{"formula": "bare (111) face of copper", "case": "reaction HfCp(OMe)3 → Hf(OMe)3* + C5H5* (HfCp(OMe)3 = (cyclopentadienyl)trimethoxohafnium), surface cell area 0.88 nm², p = 10 Pa", "xc": "transition-state theory on optB88-vdW//r2SCAN+rVV10", "remark": "r2SCAN+rVV10 missed its lab check on sticking probabilities; crowded by its periodic images; the product can fall back, so it assumes a further step that takes 1 s", "log10 of the net turnover frequency in s⁻¹ at 150 °C, neglecting competing reactions": -1.3, "log10 of the net turnover frequency in s⁻¹ at 250 °C, neglecting competing reactions": -1.9, "log10 of the net turnover frequency in s⁻¹ at 350 °C, neglecting competing reactions": -3.3, "log10 of the net turnover frequency in s⁻¹ at 450 °C, neglecting competing reactions": -4.6}
{"formula": "bare (100) face of TiN", "case": "reaction Mo(CO)6 → Mo(CO)5* + CO* at a full inhibitor layer of butanal (bound by butanal → C4H7O* + ½ H2; 5.6 per nm²), less one molecule per cell,, simulation cell cross-section 1.78 nm²", "xc": "r2SCAN+rVV10", "remark": "not checked against measurements; other bonds change too; the inhibitors move aside, over an unknown barrier", "TS energy relative to separated reactants [eV]": 1.23, "activation barrier from the adsorbed state [eV]": 1.80, "shift of the transition-state energy by the inhibitor, inhibited less uninhibited surface, each at its best site [eV]": 2.31, "ΔEr for forming the adsorbed products from the non-interacting reactants [eV]": 0.49}
{"formula": "non-crystalline HfO2 with 6.7 surface OH groups per square nanometer", "case": "reaction HfCl4 → HfCl3* + Cl* at a full inhibitor layer of butyltrihydroxysilane (bound by Si(nBu)(OH)3 + OH* → SiC4H11O3* + H2O; 4.2 per nm²), simulation cell cross-section 1.19 nm²", "xc": "ωB97M-V//r2SCAN+rVV10", "remark": "not checked against measurements; one patch of a glass that a learned potential made; the reference layer relaxed to a lower form", "ΔEr for forming the adsorbed products from the non-interacting reactants [eV]": -0.44}
{"formula": "non-crystalline SiO2 with 4.1 surface OH groups per square nanometer", "case": "reaction [C4H12NSi]* + CoCp(CO)2 → [C4H12NSi]Co(C5H5)(CO)* + CO (CoCp(CO)2 = dicarbonyl(cyclopentadienyl)cobalt) at a full inhibitor layer of bis(dimethylamino)dimethylsilane (bound by SiMe2(NMe2)2 + H* → SiC4H12N* + C2H7N; 2.1 per nm²), simulation cell cross-section 1.45 nm²", "xc": "r2SCAN+rVV10", "remark": "not checked against measurements; one patch of a glass that a learned potential made; the slab has a lower form", "TS energy relative to separated reactants [eV]": 1.43, "activation barrier from the adsorbed state [eV]": 2.09, "ΔEr for forming the adsorbed products from the non-interacting reactants [eV]": 1.35, "ΔE, separated reactants → separated products [eV]": 1.55}
{"formula": "bare (0001) face of ruthenium", "case": "tricarbonyl(trimethylenemethane)ruthenium adsorbed on a full inhibitor layer of 1-hexene (bound by BuCHCH2 → C6H11* + ½ H2; 4.4 per nm²), less one molecule per cell,, simulation cell cross-section 1.57 nm²", "xc": "r2SCAN+rVV10", "remark": "not checked against measurements; it binds more strongly between the inhibitors", "E_ads of the molecule (negative = bound) [eV]": -0.88}
{"formula": "bare (110) face of tungsten", "case": "reaction LaCp3 → C15H14La* + H* (by C-H scission; LaCp3 = tris(cyclopentadienyl)lanthanum) at a full inhibitor layer of (dimethylamino)trimethylsilane (bound by SiMe3(NMe2) → SiC5H14N* + ½ H2; 2.0 per nm²), less one molecule per cell,, simulation cell cross-section 1.48 nm²", "xc": "r2SCAN+rVV10", "remark": "not checked against measurements", "ΔEr for forming the adsorbed products from the non-interacting reactants [eV]": -3.57}